Relaxed structures from a DFT study of F on N's site at the threading mixed (a+c) dislocation in GaN (P63mc)

They can include metastable forms and reference structures, such as a clean host or a free molecule. Learned potentials proposed many of the starting structures, and made any amorphous part.

The defect in the dipole's cell (FGa336N335), relaxed in r2SCAN:
672
Lattice="19.2073 -19.3712 2.4399 18.9034 19.3712 -3.2153 0 0 10.3674" pbc="T T T"
N 16.969 11.973 -1.87
N 21.724 9.211 -1.769
N 20.178 11.978 -1.756
N 23.343 11.993 -1.787
N 15.495 14.809 -1.821
N 18.731 14.76 -1.661
Ga 13.683 10.144 -1.554
N 21.921 14.76 -1.634
Ga 28.048 7.495 -1.462
Ga 26.456 10.177 -1.355
N 20.619 17.534 -1.432
N 17.447 17.565 -1.447
Ga 16.905 10.101 -1.277
Ga 15.351 12.919 -1.325
Ga 24.934 7.423 -1.18
Ga 23.311 10.157 -1.17
Ga 24.94 12.921 -1.178
Ga 26.63 4.704 -1.094
Ga 18.562 7.342 -1.138
Ga 21.776 7.385 -1.077
Ga 20.126 10.127 -1.146
Ga 18.58 12.89 -1.13
Ga 21.779 12.905 -1.086
Ga 17.156 15.691 -1.009
Ga 20.353 4.611 -0.907
Ga 23.531 4.646 -0.927
Ga 20.357 15.669 -0.939
Ga 28.611 2.044 -0.795
Ga 25.46 1.905 -0.681
Ga 19.071 18.45 -0.718
Ga 35.222 0.999 -0.642
Ga 19.148 1.826 -0.619
Ga 22.308 1.866 -0.626
Ga 30.383 -0.555 -0.516
Ga 31.885 1.851 -0.417
N 32.613 4.957 -0.413
Ga 21.067 -0.922 -0.293
Ga 24.227 -0.893 -0.323
Ga 27.372 -0.82 -0.345
N 7.065 4.636 -0.28
Ga 12.845 0.542 -0.123
Ga 34.125 3.833 -0.125
N 10.343 4.568 -0.112
N 8.855 7.386 -0.064
Ga 26.222 -3.64 0.012
Ga 9.871 0.843 0.032
Ga 3.539 0.919 0.048
Ga 6.714 0.913 0.039
N 31.336 -4.419 0.134
N 10.524 10.191 0.095
Ga 29.497 -3.56 0.213
N 12.118 7.31 0.218
Ga 16.8 -3.782 0.319
Ga 5.426 3.692 0.262
Ga 8.641 3.661 0.331
N 13.712 4.4 0.402
N 29.568 4.89 0.415
N 13.726 10.159 0.419
Ga 7.201 6.463 0.453
N 28.001 7.5 0.476
Ga 11.92 3.571 0.557
Ga 31.177 3.873 0.58
Ga 10.423 6.405 0.639
N 15.335 7.269 0.59
N 26.409 10.198 0.589
N 15.382 12.94 0.641
Ga 31.281 -6.32 0.728
N 12.204 -4.746 0.729
N 16.926 10.105 0.688
Ga 15.405 -6.558 0.837
N 26.621 4.69 0.844
N 18.579 7.321 0.825
N 24.913 7.419 0.765
N 20.125 10.129 0.812
N 23.288 10.167 0.78
N 18.577 12.909 0.83
N 24.893 12.953 0.77
N 10.644 -7.408 0.892
N 17.14 4.499 0.931
N 21.777 7.372 0.877
Ga 12.082 9.19 0.864
N 21.753 12.927 0.868
N 33.502 -1.708 1.008
N 23.544 4.622 1.025
Ga 13.674 6.278 1.016
Ga 29.642 6.666 0.986
N 17.134 15.72 0.952
N 20.321 15.702 1.018
Ga 13.852 -9.227 1.08
N 20.379 4.579 1.053
Ga 28.024 9.302 1.09
Ga 13.7 12.033 1.069
N 7.553 -7.378 1.244
Ga 13.847 -4.036 1.186
Ga 33.134 -3.58 1.23
N 28.654 2.017 1.151
Ga 15.283 9.159 1.187
N 19.026 18.489 1.238
Ga 12.278 -6.556 1.34
N 9.221 -4.651 1.271
N 35.338 1.027 1.316
N 19.176 1.781 1.34
N 22.34 1.835 1.33
N 25.498 1.876 1.273
Ga 26.529 6.538 1.342
Ga 16.944 11.962 1.345
N 30.299 -0.571 1.409
N 32.273 1.208 1.417
N 16.015 1.634 1.356
Ga 16.962 6.394 1.406
Ga 18.522 9.189 1.405
Ga 24.89 9.253 1.357
Ga 23.343 11.994 1.447
Ga 15.464 14.769 1.38
Ga 10.696 -9.204 1.518
N 6.156 -4.603 1.499
Ga 28.241 3.853 1.458
Ga 23.391 6.48 1.532
Ga 21.728 9.223 1.462
Ga 20.163 11.972 1.47
N 11.196 -1.972 1.567
N 24.249 -0.926 1.631
N 27.372 -0.858 1.601
Ga 15.619 3.505 1.595
Ga 20.206 6.447 1.554
Ga 18.702 14.74 1.56
Ga 21.9 14.747 1.594
N 8.049 -1.842 1.685
N 14.765 -1.358 1.706
N 17.912 -1.051 1.725
N 21.091 -0.961 1.663
Ga 35.135 -0.855 1.735
Ga 18.825 3.652 1.749
Ga 25.16 3.736 1.698
Ga 9.162 -6.487 1.788
N 4.885 -1.83 1.76
N 12.831 0.573 1.807
Ga 22.015 3.699 1.776
N 34.127 3.865 1.801
Ga 17.414 17.532 1.778
Ga 20.587 17.512 1.794
Ga 10.826 -3.809 1.853
N 23.041 -3.711 1.942
Ga 32.12 -0.633 1.866
N 19.885 -3.74 2.021
N 26.247 -3.681 1.974
N 3.573 0.943 2.004
N 6.742 0.942 1.994
N 9.887 0.887 1.984
Ga 23.975 0.948 2.048
Ga 27.163 1.029 1.974
Ga 30.376 1.476 2.014
N 23.051 -14.729 2.122
Ga 7.76 -3.7 2.137
Ga 17.676 0.834 2.108
Ga 20.814 0.913 2.081
Ga 33.838 2.008 2.124
N 19.879 -14.721 2.188
N 21.631 -6.483 2.187
N 24.821 -6.465 2.166
N 29.513 -3.588 2.164
N 5.455 3.718 2.22
N 21.623 -11.98 2.267
N 24.82 -11.975 2.25
N 23.27 -9.227 2.258
N 26.486 -9.208 2.316
N 28.06 -6.418 2.314
N 16.779 -3.866 2.256
Ga 4.625 -3.689 2.255
Ga 29.041 -1.691 2.313
Ga 14.652 0.582 2.253
N 8.674 3.697 2.294
N 16.773 -14.633 2.378
N 18.475 -11.951 2.428
N 20.099 -9.236 2.357
N 18.487 -6.516 2.373
Ga 19.564 -1.876 2.441
Ga 22.723 -1.84 2.382
Ga 25.884 -1.797 2.371
Ga 12.878 -1.397 2.411
Ga 9.697 -0.997 2.388
N 7.225 6.483 2.413
Ga 19.556 -18.447 2.518
Ga 16.397 -2.021 2.534
Ga 3.334 -0.924 2.487
Ga 6.509 -0.927 2.452
N 11.954 3.595 2.516
N 31.061 3.75 2.54
N 16.955 -9.215 2.618
N 10.46 6.424 2.606
Ga 21.453 -15.687 2.721
N 15.357 -11.859 2.744
N 31.346 -6.321 2.701
Ga 21.499 -4.618 2.688
Ga 24.675 -4.588 2.66
Ga 11.556 1.699 2.716
Ga 2.021 1.844 2.729
Ga 5.193 1.849 2.71
Ga 8.372 1.818 2.726
Ga 18.308 -15.676 2.834
Ga 23.241 -7.373 2.841
N 15.348 -6.531 2.775
Ga 27.929 -4.512 2.778
Ga 32.638 4.706 2.814
N 12.118 9.184 2.836
Ga 20.052 -12.917 2.938
Ga 23.212 -12.911 2.85
Ga 21.696 -10.152 2.935
Ga 24.871 -10.131 2.909
Ga 26.444 -7.337 2.894
Ga 18.397 -4.665 2.86
Ga 7.086 4.61 2.941
N 29.565 6.548 2.914
Ga 28.082 -10.124 3.033
N 13.794 -9.196 3.019
Ga 20.095 -7.4 2.95
N 13.727 -3.757 3.006
N 13.738 6.29 2.994
N 27.978 9.251 3.031
N 13.723 12.044 3.042
Ga 18.555 -10.146 3.116
Ga 29.678 -7.291 3.134
Ga 10.351 4.526 3.101
Ga 16.928 -12.857 3.169
N 12.198 -11.828 3.227
Ga 16.979 -7.406 3.238
N 33.12 -3.566 3.191
Ga 8.845 7.371 3.152
N 15.316 9.157 3.159
N 12.214 -6.5 3.28
Ga 15.321 -4.694 3.332
Ga 31.364 -4.454 3.347
N 26.47 6.493 3.288
N 24.862 9.234 3.304
Ga 10.488 10.179 3.308
N 16.972 11.969 3.311
N 15.511 14.793 3.346
N 28.14 3.768 3.403
N 16.99 6.373 3.372
Ga 12.079 7.286 3.428
N 18.539 9.183 3.366
N 21.723 9.213 3.415
N 20.177 11.981 3.428
N 23.341 11.995 3.397
Ga 15.43 -10.088 3.452
N 10.632 -9.17 3.457
N 15.547 3.52 3.53
N 20.197 6.423 3.511
N 23.357 6.449 3.484
N 18.727 14.767 3.523
N 21.918 14.764 3.55
Ga 13.839 -12.72 3.608
N 25.096 3.686 3.647
Ga 13.758 4.413 3.642
Ga 29.775 4.73 3.571
Ga 13.682 10.144 3.628
Ga 13.845 -7.407 3.677
N 9.099 -6.444 3.731
N 35.09 -0.823 3.691
N 18.781 3.623 3.707
N 21.966 3.657 3.73
Ga 28.062 7.457 3.721
N 17.416 17.581 3.741
N 10.73 -3.724 3.788
N 32.081 -0.59 3.833
Ga 15.302 7.278 3.801
Ga 26.459 10.169 3.83
N 20.607 17.54 3.752
Ga 12.271 -10.051 3.888
N 27.069 0.965 3.933
N 30.226 1.295 3.925
Ga 16.906 10.098 3.907
Ga 15.356 12.908 3.86
Ga 12.35 -4.703 3.976
N 20.757 0.864 4.034
N 23.905 0.895 4.002
Ga 18.562 7.341 4.045
Ga 24.933 7.425 4.002
Ga 20.125 10.128 4.038
Ga 23.31 10.159 4.014
Ga 24.94 12.92 4.006
Ga 10.708 -7.384 4.14
N 7.693 -3.65 4.083
N 17.625 0.794 4.057
N 33.823 2.099 4.077
Ga 17.094 4.552 4.144
Ga 26.646 4.721 4.089
Ga 21.774 7.386 4.106
Ga 18.579 12.893 4.054
Ga 21.778 12.907 4.098
N 4.573 -3.65 4.207
Ga 33.458 -1.766 4.192
N 14.615 0.556 4.186
Ga 17.154 15.696 4.179
Ga 20.356 15.673 4.246
N 22.668 -1.892 4.337
N 25.828 -1.857 4.327
N 28.946 -1.797 4.274
N 12.821 -1.319 4.347
N 9.637 -0.945 4.348
Ga 20.352 4.611 4.277
Ga 23.53 4.648 4.256
N 19.509 -1.931 4.395
N 3.282 -0.883 4.442
N 6.45 -0.881 4.408
Ga 28.567 2.078 4.382
N 19.606 -18.421 4.476
Ga 7.576 -7.372 4.488
Ga 9.249 -4.674 4.516
N 16.392 -2.102 4.485
Ga 32.14 1.287 4.467
Ga 25.457 1.909 4.49
Ga 19.055 18.452 4.469
N 21.446 -4.66 4.64
N 24.641 -4.626 4.62
Ga 30.307 -0.564 4.595
Ga 35.291 0.969 4.554
Ga 15.989 1.713 4.578
Ga 19.147 1.825 4.564
Ga 22.307 1.866 4.556
N 21.477 -15.663 4.675
Ga 6.147 -4.616 4.735
N 27.91 -4.571 4.745
N 11.492 1.783 4.674
N 1.97 1.884 4.686
N 5.148 1.888 4.666
N 8.331 1.865 4.683
N 18.327 -15.644 4.784
N 23.223 -12.894 4.805
N 23.219 -7.389 4.796
N 18.317 -4.726 4.805
Ga 11.143 -2.06 4.801
Ga 27.357 -0.818 4.829
N 32.609 4.823 4.777
N 20.048 -12.9 4.887
N 21.68 -10.15 4.886
N 24.877 -10.128 4.866
N 20.047 -7.422 4.898
N 26.446 -7.355 4.858
Ga 8.016 -1.875 4.912
Ga 14.735 -1.276 4.944
Ga 17.889 -0.99 4.947
Ga 21.065 -0.923 4.891
Ga 24.222 -0.891 4.86
N 7.066 4.636 4.903
N 28.107 -10.123 4.999
Ga 4.854 -1.851 4.988
Ga 34.185 3.811 5.028
N 16.904 -12.849 5.111
N 18.517 -10.15 5.061
N 29.715 -7.307 5.108
Ga 12.846 0.543 5.061
N 10.344 4.569 5.072
N 8.856 7.387 5.12
Ga 18.065 -17.509 5.234
N 16.905 -7.447 5.181
Ga 23.015 -3.679 5.169
Ga 26.214 -3.643 5.196
Ga 9.871 0.844 5.217
Ga 3.544 0.918 5.233
Ga 6.715 0.914 5.223
N 15.202 -4.791 5.269
N 31.314 -4.423 5.295
Ga 19.869 -3.703 5.254
N 10.524 10.191 5.279
Ga 19.937 -14.755 5.421
Ga 23.09 -14.755 5.35
N 15.363 -10.129 5.392
Ga 21.628 -6.459 5.42
Ga 24.803 -6.438 5.393
Ga 29.471 -3.572 5.396
Ga 5.429 3.693 5.446
N 12.118 7.31 5.402
N 13.768 -12.802 5.539
Ga 21.653 -11.991 5.5
Ga 24.83 -11.983 5.476
Ga 23.274 -9.218 5.488
Ga 26.472 -9.201 5.539
Ga 28.022 -6.394 5.534
Ga 16.797 -3.786 5.504
Ga 8.642 3.662 5.515
Ga 16.84 -14.699 5.608
Ga 20.121 -9.231 5.594
N 13.767 -7.453 5.617
Ga 18.503 -6.495 5.616
N 13.712 4.4 5.586
N 29.748 4.673 5.587
Ga 7.202 6.463 5.636
N 13.729 10.153 5.601
Ga 18.522 -11.978 5.665
Ga 11.92 3.571 5.741
N 28.042 7.43 5.66
N 12.206 -10.107 5.825
Ga 31.368 3.746 5.754
Ga 10.423 6.405 5.823
N 15.336 7.267 5.774
N 26.429 10.172 5.774
N 15.394 12.926 5.826
Ga 16.992 -9.244 5.863
Ga 31.274 -6.316 5.904
N 12.202 -4.752 5.914
N 16.93 10.099 5.872
Ga 15.408 -11.946 5.993
Ga 15.402 -6.565 6.022
N 26.662 4.675 6.036
N 18.582 7.319 6.009
N 24.928 7.408 5.95
Ga 12.083 9.189 6.048
N 20.129 10.127 5.996
N 23.296 10.161 5.965
N 18.581 12.908 6.014
N 24.902 12.943 5.954
N 10.643 -7.417 6.079
N 17.141 4.498 6.115
Ga 29.682 6.536 6.086
N 21.782 7.37 6.061
N 21.757 12.925 6.051
N 17.141 15.72 6.139
N 33.477 -1.739 6.151
N 20.383 4.578 6.237
N 23.554 4.621 6.209
Ga 13.675 6.277 6.2
N 20.326 15.702 6.202
Ga 13.85 -9.242 6.263
N 28.61 1.965 6.337
N 31.922 1.975 6.32
Ga 28.046 9.257 6.26
Ga 13.71 12.022 6.252
N 7.552 -7.381 6.431
Ga 13.845 -4.042 6.372
Ga 33.144 -3.648 6.389
N 25.485 1.871 6.449
Ga 15.286 9.155 6.371
N 19.029 18.492 6.422
Ga 12.29 -11.901 6.471
Ga 12.277 -6.563 6.525
N 9.22 -4.653 6.455
N 30.325 -0.605 6.517
N 35.213 1.047 6.524
N 16.015 1.634 6.54
N 19.174 1.78 6.523
N 22.336 1.834 6.513
Ga 26.543 6.522 6.529
Ga 24.898 9.244 6.539
Ga 16.951 11.955 6.531
Ga 28.275 3.811 6.621
Ga 16.964 6.392 6.589
Ga 18.526 9.186 6.589
Ga 21.732 9.221 6.645
Ga 23.348 11.99 6.63
Ga 15.48 14.757 6.574
Ga 10.697 -9.219 6.701
N 6.155 -4.603 6.683
Ga 20.209 6.446 6.738
Ga 23.397 6.478 6.715
Ga 20.166 11.971 6.654
Ga 18.708 14.74 6.744
N 11.195 -1.974 6.751
N 21.09 -0.962 6.847
N 24.25 -0.925 6.816
N 27.376 -0.858 6.784
Ga 15.621 3.505 6.78
Ga 21.903 14.746 6.778
N 4.88 -1.828 6.944
N 8.047 -1.842 6.869
N 14.764 -1.359 6.891
N 17.911 -1.052 6.909
Ga 35.091 -0.856 6.933
Ga 18.827 3.652 6.933
Ga 25.171 3.732 6.872
Ga 9.163 -6.491 6.972
Ga 10.826 -3.811 7.037
N 12.83 0.573 6.991
Ga 22.02 3.699 6.959
N 34.106 3.919 6.999
Ga 17.419 17.538 6.963
Ga 20.589 17.514 6.978
N 23.038 -3.712 7.125
Ga 31.997 -1.069 7.125
Ga 30.261 1.243 7.108
N 18.01 -17.463 7.198
N 19.882 -3.742 7.205
N 26.24 -3.682 7.157
N 3.559 0.945 7.19
N 6.736 0.942 7.178
N 9.885 0.886 7.168
Ga 23.966 0.949 7.233
Ga 27.12 1.021 7.175
N 23.055 -14.728 7.306
Ga 7.76 -3.701 7.321
N 29.482 -3.554 7.325
Ga 17.675 0.833 7.291
Ga 20.811 0.913 7.265
Ga 33.692 2.071 7.319
N 19.891 -14.72 7.371
N 24.821 -11.973 7.434
N 23.27 -9.227 7.442
N 21.63 -6.483 7.371
N 24.821 -6.465 7.35
N 16.776 -3.87 7.441
Ga 4.624 -3.689 7.44
Ga 14.651 0.582 7.437
N 5.451 3.717 7.404
N 21.625 -11.979 7.451
N 20.098 -9.237 7.541
N 26.487 -9.206 7.5
N 28.063 -6.413 7.499
Ga 29.011 -1.694 7.538
N 8.672 3.697 7.478
N 16.798 -14.638 7.555
N 18.478 -11.953 7.61
N 18.483 -6.522 7.557
Ga 19.563 -1.877 7.624
Ga 22.723 -1.841 7.566
Ga 25.882 -1.802 7.556
Ga 12.877 -1.396 7.594
Ga 9.696 -0.998 7.572
Ga 6.506 -0.928 7.636
N 7.224 6.483 7.597
Ga 19.575 -18.454 7.706
Ga 16.396 -2.024 7.718
Ga 3.327 -0.923 7.672
N 11.953 3.594 7.699
N 16.947 -9.23 7.803
Ga 24.672 -4.589 7.845
N 10.46 6.424 7.79
Ga 21.461 -15.687 7.905
N 15.35 -11.9 7.931
N 31.351 -6.329 7.885
Ga 21.498 -4.619 7.872
Ga 11.555 1.699 7.9
Ga 2.001 1.844 7.915
Ga 5.186 1.849 7.894
Ga 8.369 1.817 7.91
F 31.091 4.083 7.861
Ga 18.33 -15.679 8.012
Ga 23.214 -12.91 8.034
Ga 23.241 -7.373 8.025
N 15.344 -6.54 7.96
Ga 18.395 -4.669 8.044
Ga 27.93 -4.507 7.963
N 29.572 6.577 8.036
N 12.119 9.184 8.02
Ga 20.057 -12.917 8.121
Ga 21.696 -10.152 8.119
Ga 24.872 -10.13 8.093
Ga 20.094 -7.401 8.134
Ga 26.445 -7.335 8.078
Ga 7.085 4.609 8.125
Ga 32.855 4.914 8.098
Ga 28.082 -10.123 8.217
N 13.789 -9.216 8.202
N 13.726 -3.763 8.191
N 13.738 6.29 8.178
N 27.98 9.264 8.203
N 13.725 12.043 8.225
Ga 18.556 -10.148 8.299
Ga 29.68 -7.29 8.319
N 33.158 -3.619 8.34
Ga 10.35 4.526 8.285
Ga 8.845 7.371 8.336
N 15.316 9.157 8.343
Ga 16.941 -12.865 8.353
N 12.214 -11.874 8.404
Ga 16.975 -7.416 8.42
N 12.214 -6.51 8.464
Ga 15.319 -4.702 8.516
N 26.483 6.484 8.477
N 24.867 9.23 8.487
Ga 10.489 10.18 8.491
Ga 15.422 -10.112 8.627
N 10.643 -9.194 8.64
Ga 31.448 -4.493 8.578
N 28.168 3.74 8.563
N 16.99 6.373 8.555
Ga 12.079 7.286 8.612
N 18.539 9.184 8.55
Ga 13.841 -12.789 8.744
N 15.547 3.52 8.714
N 20.198 6.423 8.695
N 23.361 6.446 8.666
N 25.096 3.676 8.821
Ga 13.758 4.413 8.826
Ga 13.843 -7.422 8.859
N 9.104 -6.454 8.914
N 32.017 -0.815 8.917
N 35.094 -0.814 8.877
N 18.782 3.623 8.89
N 21.968 3.657 8.913
Ga 29.534 4.938 8.93
N 10.731 -3.729 8.971
N 30.222 1.221 9.015
Ga 15.302 7.278 8.985
Ga 12.274 -10.09 9.068
N 27.073 0.972 9.131
Ga 12.35 -4.711 9.159
N 17.626 0.795 9.24
N 20.758 0.865 9.218
N 23.907 0.895 9.188
Ga 10.71 -7.402 9.321
N 7.696 -3.654 9.267
N 33.712 2.112 9.257
Ga 17.095 4.552 9.328
N 4.578 -3.653 9.391
Ga 33.488 -1.732 9.44
N 14.614 0.556 9.37
N 22.671 -1.891 9.52
N 25.836 -1.854 9.509
N 28.974 -1.772 9.485
N 12.822 -1.32 9.53
N 9.638 -0.948 9.531
N 19.512 -1.929 9.579
N 3.284 -0.884 9.626
N 6.452 -0.883 9.591
N 19.565 -18.415 9.665
Ga 7.585 -7.389 9.668
Ga 9.252 -4.681 9.698
N 16.394 -2.099 9.668
N 21.449 -4.659 9.824
N 24.647 -4.624 9.805
Ga 15.99 1.714 9.762
N 5.145 1.887 9.849
N 21.47 -15.664 9.859
Ga 6.151 -4.622 9.918
N 27.926 -4.563 9.934
N 11.492 1.782 9.858
N 1.961 1.884 9.869
N 8.33 1.864 9.866
N 18.312 -15.645 9.964
N 23.223 -12.895 9.989
N 23.221 -7.389 9.979
N 26.449 -7.352 10.042
N 18.321 -4.722 9.988
Ga 11.144 -2.063 9.984
N 20.046 -12.902 10.071
N 21.682 -10.151 10.07
N 24.878 -10.128 10.05
N 20.05 -7.419 10.081
Ga 8.017 -1.878 10.096
Ga 14.736 -1.275 10.127
Ga 17.891 -0.988 10.13
N 18.521 -10.145 10.244
N 28.107 -10.123 10.183
Ga 4.856 -1.853 10.171
N 16.906 -12.836 10.298
N 29.719 -7.305 10.292
Ga 18.011 -17.505 10.43
N 16.91 -7.436 10.362
Ga 19.872 -3.7 10.437
Ga 23.019 -3.678 10.353
Ga 23.086 -14.756 10.535
N 15.205 -4.786 10.453
Ga 19.932 -14.757 10.607
N 15.37 -10.097 10.566
Ga 21.631 -6.457 10.603
Ga 24.805 -6.436 10.576
N 13.767 -12.722 10.68
Ga 21.653 -11.991 10.684
Ga 24.83 -11.983 10.66
Ga 23.276 -9.217 10.672
Ga 26.473 -9.2 10.722
Ga 28.026 -6.39 10.717
Ga 16.86 -14.683 10.806
Ga 20.125 -9.228 10.778
N 13.769 -7.442 10.799
Ga 18.508 -6.488 10.798
Ga 18.528 -11.97 10.852
N 12.207 -10.089 11.007
Ga 17.002 -9.227 11.046
Ga 15.427 -11.891 11.174
Ga 12.284 -11.867 11.662
N 17.98 -17.457 12.378
